formula	space group	system	functional	remark	result
diamond-cubic Ge	Fd-3m	Li on Ge's site, charge -3, Li relaxed off the site, like an interstitial beside a vacancy	GGA-PBEsol	rough, as its electronic state depends on the k-points; the host's gap nearly or wholly closes in this functional; rough, as a distortion around the defect is nearly unstable; the force constants are rough; sensitive to a small gap between the defect's levels	Li self-force constant along the softest principal axis 2.5 eV/Å²; Li self-force constant in the principal direction of intermediate stiffness 3.3 eV/Å²; maximum principal value of the onsite force-constant tensor Φ_ii of the lithium atom 3.4 eV/Å²
diamond (carbon)	-	Li_C, q = +1, 2S = 2, with off-center relaxation of Li	HSE	from a small supercell, whose images affect the defect strongly; rough, as a distortion around the defect is nearly unstable	Li self-force constant along the softest principal axis 2.2 eV/Å²; Li self-force constant in the principal direction of intermediate stiffness 20.2 eV/Å²; maximum principal value of the onsite force-constant tensor Φ_ii of the lithium atom 20.2 eV/Å²
bromellite (beryllium oxide)	-	Li_Be, defect charge of -1	HSE	-	Li self-force constant along the softest principal axis 9.4 eV/Å²; Li self-force constant in the principal direction of intermediate stiffness 10.8 eV/Å²; maximum principal value of the onsite force-constant tensor Φ_ii of the lithium atom 10.8 eV/Å²
4H-silicon carbide	-	Li_Si, 4H, Si(k) site, q = -3	HSE	-	Li self-force constant along the softest principal axis 6.6 eV/Å²; Li self-force constant in the principal direction of intermediate stiffness 7.5 eV/Å²; maximum principal value of the onsite force-constant tensor Φ_ii of the lithium atom 7.5 eV/Å²
c-indium(III) oxide	-	Li_In, In site with C2 symmetry, charge state -2	GGA-PBEsol	rough, as an atom is too loosely held to be harmonic	Li self-force constant along the softest principal axis 1.4 eV/Å²; Li self-force constant in the principal direction of intermediate stiffness 2.2 eV/Å²; maximum principal value of the onsite force-constant tensor Φ_ii of the lithium atom 2.5 eV/Å²
indium gallium zinc oxide (ZnInGaO4)	R3m	Li_Zn, ordered host, defect in charge state -1	HSE	-	Li self-force constant along the softest principal axis 3.8 eV/Å²; Li self-force constant in the principal direction of intermediate stiffness 4.0 eV/Å²; maximum principal value of the onsite force-constant tensor Φ_ii of the lithium atom 4.0 eV/Å²
beta-silicon nitride	P63/m	Li_Si, defect charge of -3	r²SCAN	-	Li self-force constant along the softest principal axis 7.5 eV/Å²; Li self-force constant in the principal direction of intermediate stiffness 8.7 eV/Å²; maximum principal value of the onsite force-constant tensor Φ_ii of the lithium atom 10.0 eV/Å²
α-gallium(III) oxide	R-3c	Li_i, defect charge of +1	r²SCAN	-	Li self-force constant along the softest principal axis 3.6 eV/Å²; Li self-force constant in the principal direction of intermediate stiffness 3.6 eV/Å²; maximum principal value of the onsite force-constant tensor Φ_ii of the lithium atom 13.7 eV/Å²
alpha-aluminum oxide	-	Li_i, defect charge of +1	HSE	-	Li self-force constant along the softest principal axis 5.6 eV/Å²; Li self-force constant in the principal direction of intermediate stiffness 5.6 eV/Å²; maximum principal value of the onsite force-constant tensor Φ_ii of the lithium atom 17.1 eV/Å²
ZB gallium arsenide	-	Li_Ga, defect charge of -2	r²SCAN	-	Li self-force constant (same in all directions) 4.8 eV/Å²